Simulation summary

[r²SCAN] cubic Fe3Pt (Fm-3m, No. 225): elastic shear modulus = 78 GPa, Young's modulus (Y) = 207 GPa
[r²SCAN] hexagonal Sc2RuAl3 (P6_3/mmc, No. 194): elastic shear modulus = 75 GPa, Young's modulus (Y) = 187 GPa
[r²SCAN] tetragonal Pr2CdO2 (I4/mmm, No. 139): elastic shear modulus = 27 GPa, Young's modulus (Y) = 71 GPa
[r²SCAN] monoclinic AgGa3As2Se2 (C2, No. 5): elastic shear modulus = 29 GPa, Young's modulus (Y) = 76 GPa
[r²SCAN] monoclinic MgC2O4 (P2_1/c, No. 14): elastic shear modulus = 44 GPa, Young's modulus (Y) = 105 GPa
[r²SCAN] hexagonal SrSb (P-62m, No. 189): elastic shear modulus = 20 GPa, Young's modulus (Y) = 51 GPa
[r²SCAN] orthorhombic ScTi4N5 (Immm, No. 71): elastic shear modulus = 195 GPa, Young's modulus (Y) = 473 GPa
[r²SCAN] hexagonal NiRh3 (P6_3/mmc, No. 194): elastic shear modulus = 102 GPa, Young's modulus (Y) = 269 GPa
[r²SCAN] orthorhombic ordered Mg0.5Zn0.5S (Pmn2_1, No. 31): elastic shear modulus = 27 GPa, Young's modulus (Y) = 71 GPa
[r²SCAN] Sc2CO (R-3m): elastic shear modulus = 128 GPa, Young's modulus (Y) = 308 GPa
[r²SCAN] rhombohedral MnFe8 (R-3, No. 148): elastic shear modulus = 58 GPa, Young's modulus (Y) = 154 GPa
[r²SCAN] Sn2O(PO4)2 (C2/m): elastic shear modulus = 59 GPa, Young's modulus (Y) = 148 GPa
[r²SCAN] Zr4GaC2 (P63/mmc): elastic shear modulus = 80 GPa, Young's modulus (Y) = 200 GPa
[r²SCAN] defect chalcopyrite CdGa2Se4 (I-4): elastic shear modulus = 21 GPa, Young's modulus (Y) = 53 GPa
[r²SCAN] Sr3Ni4Zn4 (I-43m): elastic shear modulus = 30 GPa, Young's modulus (Y) = 80 GPa
[r²SCAN] cubic NaCaPt4 (F-43m, No. 216): elastic shear modulus = 70 GPa, Young's modulus (Y) = 180 GPa
[r²SCAN] orthorhombic HfGe (Cmcm, No. 63): elastic shear modulus = 67 GPa, Young's modulus (Y) = 172 GPa
[r²SCAN] MnNiAl (P63/mmc): elastic shear modulus = 68 GPa, Young's modulus (Y) = 175 GPa
[r²SCAN+rVV10] monoclinic Cu2Ga2Te3S (C2, No. 5): elastic shear modulus = 30 GPa, Young's modulus (Y) = 79 GPa
[r²SCAN+rVV10] trigonal KAgGeF6 (P312, No. 149): elastic shear modulus = 9 GPa, Young's modulus (Y) = 24 GPa
[r²SCAN] cubic SrSc2O4 (Fd-3m, No. 227): elastic shear modulus = 40 GPa, Young's modulus (Y) = 110 GPa
[PBEsol] rhombohedral La2ON (R-3m, No. 166): elastic shear modulus = 68 GPa, Young's modulus (Y) = 176 GPa
[r²SCAN] monoclinic BaBS3 (P2_1/c, No. 14): elastic shear modulus = 8 GPa, Young's modulus (Y) = 22 GPa
[r²SCAN] orthorhombic TiVP (Pnma, No. 62): elastic shear modulus = 126 GPa, Young's modulus (Y) = 311 GPa
[r²SCAN] Hf4GaGe (P4/mcc): elastic shear modulus = 88 GPa, Young's modulus (Y) = 216 GPa
[r²SCAN+rVV10] Y2GeAs (Cmcm): elastic shear modulus = 54 GPa, Young's modulus (Y) = 133 GPa
[r²SCAN+U] PbSb2O6-type MnSb2O6: elastic shear modulus = 60 GPa, Young's modulus (Y) = 156 GPa
[r²SCAN] orthorhombic KCu2TaSe4 (Ama2, No. 40): elastic shear modulus = 10 GPa, Young's modulus (Y) = 26 GPa
[r²SCAN] cubic NbFeSb (F-43m, No. 216): elastic shear modulus = 89 GPa, Young's modulus (Y) = 229 GPa
[r²SCAN+U] trigonal Mn3Nb6O11 (P-3m1, No. 164): elastic shear modulus = 77 GPa, Young's modulus (Y) = 203 GPa
[r²SCAN] cubic TiNbRe2 (Fm-3m, No. 225): elastic shear modulus = 119 GPa, Young's modulus (Y) = 309 GPa
[r²SCAN] monoclinic TlUO2(HSeO3)(SeO3) (P2_1/c, No. 14): elastic shear modulus = 12 GPa, Young's modulus (Y) = 31 GPa